Computed values

Q: What does RPA give for MnFe₂Si (#225) (r2SCAN-optimized structure)?
A: The E_coh is 4.05 eV per atom.

Task: estimate the r2SCAN+rVV10 result for hashemite (CrBaO₄).
Answer: E_coh 5.52 eV per atom

Task: estimate the r2SCAN+rVV10 result for B2 AlIr (#221).
Answer: E_coh 6.69 eV per atom

Q: What does diffusion Monte Carlo give for rhombohedral Bi2Te3 (R-3m) (on the r2SCAN+rVV10 structure)?
A: The E_coh is 2.67 eV per atom.
Experimentally, Bi2Te3 (R-3m) has a cohesive energy of 2.34 eV per atom (heats of formation).

Task: estimate the r2SCAN+rVV10 result for Zr5Ge3 (P63/mcm).
Answer: E_coh 6.16 eV per atom

Q: What does DFT-r2SCAN give for Ga₃Ce₃Ge₂O₁₀S₃ (#190)?
A: The E_coh is 5.48 eV per atom.

Task: estimate the r2SCAN+rVV10 result for BeAl2O4 (Pnma).
Answer: E_coh 6.54 eV per atom

Q: What does DFT-r2SCAN give for CaFeSi2O6 (C2/c)?
A: The E_coh is 6.11 eV per atom.

Q: What does RPA give for HfMo2 (Fd-3m) (on the r2SCAN structure)?
A: The E_coh is 6.47 eV per atom.

Q: What does RPA give for SnMnPd₂ (#225) (r2SCAN-optimized structure)?
A: The E_coh is 3.83 eV per atom.

Q: What does DFT-r2SCAN give for ScSI (Pmmn)?
A: The E_coh is 4.63 eV per atom.

Q: What does diffusion Monte Carlo give for orpiment (As2S3) (P21/c) (on the r2SCAN+rVV10 structure)?
A: The E_coh is 3.05 eV per atom.
In experiments on As2S3 (phase not stated), the cohesive energy is 3.32 eV per atom (heats of formation).